{"formula": "MoOBr adsorbed on Mo/Si-terminated tetragonal MoSi2(110)", "xc": "detailed balance with unit sticking on optB88-vdW//rev-vdW-DF2", "remark": "the same calculation in rev-vdW-DF2 missed its lab check on binding energies", "log10 of the desorption rate constant in s⁻¹ (200 °C)": -38.3, "log10 of the desorption rate constant in s⁻¹ (300 °C)": -28.4, "log10 of the desorption rate constant in s⁻¹ (400 °C)": -21.4}
{"formula": "CH2CHCHCH2* on Ir(100)", "xc": "detailed balance with unit sticking on RPBE//rev-vdW-DF2", "remark": "the same calculation in rev-vdW-DF2 missed its lab check on binding energies", "log10 of the desorption rate constant in s⁻¹ (200 °C)": 0.5, "log10 of the desorption rate constant in s⁻¹ (300 °C)": 3.6, "log10 of the desorption rate constant in s⁻¹ (400 °C)": 5.8}
{"formula": "cyclo[CH(SiCl3)CHCHCHCH] adsorbate on the Si-terminated (110) surface of Mo5Si3", "xc": "detailed balance with unit sticking on rev-vdW-DF2", "remark": "this method missed its lab check on binding energies", "log10 of the desorption rate constant in s⁻¹ (200 °C)": 2.0, "log10 of the desorption rate constant in s⁻¹ (300 °C)": 5.0, "log10 of the desorption rate constant in s⁻¹ (400 °C)": 7.1}
{"formula": "NH3 on Al-terminated D0₂₃-ZrAl3(110)", "xc": "detailed balance with unit sticking on r2SCAN+rVV10//rev-vdW-DF2", "remark": "the same calculation in rev-vdW-DF2 missed its lab check on binding energies", "log10 of the desorption rate constant in s⁻¹ (200 °C)": 5.0, "log10 of the desorption rate constant in s⁻¹ (300 °C)": 6.7, "log10 of the desorption rate constant in s⁻¹ (400 °C)": 7.8}
{"formula": "CH4 adspecies on the Al termination of Ni2Al3(10-11)", "xc": "detailed balance with unit sticking on r2SCAN+rVV10//rev-vdW-DF2", "remark": "the same calculation in rev-vdW-DF2 missed its lab check on binding energies", "log10 of the desorption rate constant in s⁻¹ (200 °C)": 11.1, "log10 of the desorption rate constant in s⁻¹ (300 °C)": 11.1, "log10 of the desorption rate constant in s⁻¹ (400 °C)": 11.2}
{"formula": "CoF2 adsorbed on the Co/Si termination of CoSi2(110)", "xc": "detailed balance with unit sticking on optB88-vdW//rev-vdW-DF2", "remark": "the same calculation in rev-vdW-DF2 missed its lab check on binding energies; some starts fell apart, so it may be short-lived", "log10 of the desorption rate constant in s⁻¹ (200 °C)": -10.5, "log10 of the desorption rate constant in s⁻¹ (300 °C)": -5.7, "log10 of the desorption rate constant in s⁻¹ (400 °C)": -2.4}
{"formula": "CH3OH adsorbed on Al/Cu-terminated θ-CuAl2 (101) slab", "xc": "detailed balance with unit sticking on r2SCAN+rVV10//rev-vdW-DF2", "remark": "the same calculation in rev-vdW-DF2 missed its lab check on binding energies", "log10 of the desorption rate constant in s⁻¹ (200 °C)": 7.8, "log10 of the desorption rate constant in s⁻¹ (300 °C)": 9.1, "log10 of the desorption rate constant in s⁻¹ (400 °C)": 10.1}
{"formula": "CpH adsorbed on Al/Cu-terminated η2-CuAl(001) (axes b < c < a)", "xc": "detailed balance with unit sticking on optB88-vdW//rev-vdW-DF2", "remark": "the same calculation in rev-vdW-DF2 missed its lab check on binding energies", "log10 of the desorption rate constant in s⁻¹ (200 °C)": 0.2, "log10 of the desorption rate constant in s⁻¹ (300 °C)": 3.3, "log10 of the desorption rate constant in s⁻¹ (400 °C)": 5.4}
{"formula": "AlH2(iPr-amd) adsorbed on Al/Co-terminated CoAl(110)", "case": "iPr-amd: N,N'-diisopropylacetamidinate", "xc": "detailed balance with unit sticking on RPBE//rev-vdW-DF2", "remark": "the same calculation in rev-vdW-DF2 missed its lab check on binding energies", "log10 of the desorption rate constant in s⁻¹ (400 °C)": -0.5}
{"formula": "Co(Me-amd)2 adsorbed on Co/Si-terminated CoSi(100)", "case": "Me-amd: N,N'-dimethylacetamidinate", "xc": "detailed balance with unit sticking on r2SCAN+rVV10//rev-vdW-DF2", "remark": "the same calculation in rev-vdW-DF2 missed its lab check on binding energies; the energy of spin polarization is rev-vdW-DF2's; may be bound too weakly, as this method favours another spin; the slab's lower magnetic state isn't used", "log10 of the desorption rate constant in s⁻¹ (300 °C)": -19.6}
{"formula": "Ru(dmpd)2 adsorbed on Ru(10-11)", "case": "dmpd: 2,4-dimethylpentadienyl", "xc": "detailed balance with unit sticking on optB88-vdW//rev-vdW-DF2", "remark": "the same calculation in rev-vdW-DF2 missed its lab check on binding energies", "log10 of the desorption rate constant in s⁻¹ (200 °C)": -1.9, "log10 of the desorption rate constant in s⁻¹ (300 °C)": 1.5, "log10 of the desorption rate constant in s⁻¹ (400 °C)": 3.9}
{"formula": "chd adsorbed on Si/Ti-terminated Ti5Si3(0001)", "case": "chd: 1,3-cyclohexadiene", "xc": "detailed balance with unit sticking on rev-vdW-DF2", "remark": "this method missed its lab check on binding energies; the program warned about an electronic state", "log10 of the desorption rate constant in s⁻¹ (200 °C)": -8.3, "log10 of the desorption rate constant in s⁻¹ (300 °C)": -3.6, "log10 of the desorption rate constant in s⁻¹ (400 °C)": -0.3}
{"formula": "SiCl3CH3 adsorbed on Ni/Si-terminated NiSi(010) (axes b < a < c)", "xc": "detailed balance with unit sticking on r2SCAN+rVV10//rev-vdW-DF2", "remark": "the same calculation in rev-vdW-DF2 missed its lab check on binding energies", "log10 of the desorption rate constant in s⁻¹ (200 °C)": 11.4, "log10 of the desorption rate constant in s⁻¹ (300 °C)": 12.1, "log10 of the desorption rate constant in s⁻¹ (400 °C)": 12.6}
{"formula": "BH2OC(CF3)(CHC(CF3)(O))/Rh(100)", "xc": "detailed balance with unit sticking on rev-vdW-DF2", "remark": "this method missed its lab check on binding energies; a lower, chelated state may have been missed; some starts fell apart, so it may be short-lived", "log10 of the desorption rate constant in s⁻¹ (200 °C)": -9.6, "log10 of the desorption rate constant in s⁻¹ (300 °C)": -4.7, "log10 of the desorption rate constant in s⁻¹ (400 °C)": -1.3}
{"formula": "CH3I* on Pt(111)", "xc": "detailed balance with unit sticking on RPBE//rev-vdW-DF2", "remark": "the same calculation in rev-vdW-DF2 missed its lab check on binding energies", "log10 of the desorption rate constant in s⁻¹ (200 °C)": 13.3, "log10 of the desorption rate constant in s⁻¹ (300 °C)": 13.6, "log10 of the desorption rate constant in s⁻¹ (400 °C)": 13.7}
{"formula": "CH3Br(ads) on the mixed Si–Ti termination of C54-TiSi2(131) (unit cell edges a < b < c)", "xc": "detailed balance with unit sticking on optB88-vdW//rev-vdW-DF2", "remark": "the same calculation in rev-vdW-DF2 missed its lab check on binding energies", "log10 of the desorption rate constant in s⁻¹ (200 °C)": 4.9, "log10 of the desorption rate constant in s⁻¹ (300 °C)": 6.6, "log10 of the desorption rate constant in s⁻¹ (400 °C)": 7.8}
{"formula": "Al(acac)(CH3)2 adsorbate on the (111) facet of molybdenum", "case": "acac: acetylacetonate", "xc": "detailed balance with unit sticking on rev-vdW-DF2", "remark": "this method missed its lab check on binding energies", "log10 of the desorption rate constant in s⁻¹ (200 °C)": -16.5, "log10 of the desorption rate constant in s⁻¹ (300 °C)": -10.1, "log10 of the desorption rate constant in s⁻¹ (400 °C)": -5.6}
{"formula": "EtCpH adsorbed on Al-terminated NiAl(100)", "case": "EtCpH: 1-ethylcyclopentadiene", "xc": "detailed balance with unit sticking on optB88-vdW//rev-vdW-DF2", "remark": "the same calculation in rev-vdW-DF2 missed its lab check on binding energies", "log10 of the desorption rate constant in s⁻¹ (200 °C)": -10.6, "log10 of the desorption rate constant in s⁻¹ (300 °C)": -5.4, "log10 of the desorption rate constant in s⁻¹ (400 °C)": -1.8}
{"formula": "Al(iPr-amd)(CH3)2 adsorbed on Co(0001)", "case": "iPr-amd: N,N'-diisopropylacetamidinate", "xc": "detailed balance with unit sticking on rev-vdW-DF2", "remark": "this method missed its lab check on binding energies; some starts fell apart, so it may be short-lived", "log10 of the desorption rate constant in s⁻¹ (200 °C)": 7.4, "log10 of the desorption rate constant in s⁻¹ (300 °C)": 9.4, "log10 of the desorption rate constant in s⁻¹ (400 °C)": 10.7}
{"formula": "Al(C2H5)Cl2 adsorbed on Al/Ru-terminated RuAl(110)", "xc": "detailed balance with unit sticking on optB88-vdW//rev-vdW-DF2", "remark": "the same calculation in rev-vdW-DF2 missed its lab check on binding energies", "log10 of the desorption rate constant in s⁻¹ (200 °C)": -6.4, "log10 of the desorption rate constant in s⁻¹ (300 °C)": -2.2, "log10 of the desorption rate constant in s⁻¹ (400 °C)": 0.8}